Calculations on ordered MgZn₂Sb₁.₅As₀.₅ (space group Cm) with HSE06 (remark: doubtful: it includes the strain energy of another functional's geometry) yield a ΔE_mix vs. P3̄m1 MgZn₂As₂ and P3̄m1 MgZn₂Sb₂ of 17.52 meV atom⁻¹. With rev-vdW-DF2, we obtain for SbNO (space group Cc) (biaxial ε∥ = +1%, (001) plane) (remark: doubtful: it relaxed to a cell whose proportions differ from the given one's by over 8%; without LO-TO splitting) a maximum zone-center phonon frequency (no LO-TO splitting) of 735 cm-1. With PET-MAD-S 1.6 (machine-learned potential), we obtain for InCu₂BTe₄ (space group I4̄) a mean atomic volume of 25.8 Å^3/atom. With HSE06, we obtain for NiPt₂Fe (space group C2/m) a total magnetic moment per atom of 1.34 μB per atom. With PBEsol, we obtain for GaBAsSb (space group Pmm2) an E_form of 0.18 eV atom⁻¹. With LDA, we obtain for Ti₃S₂Se₄ (space group P3m1) a mean atomic volume of 19.0 Å^3/atom. With LDA, we obtain for MgBa (space group Fd3̄m) a D(E) averaged from about 0.2 eV below to about 0.2 eV above EF of 0.299 states/eV per atom. Calculations on B2 TiRu (space group Pm-3m) (+4.5% shear strain between [001] and [110]) with LDA yield a softest optical mode frequency at q = 0 (negative if unstable) of 223.8 cm-1.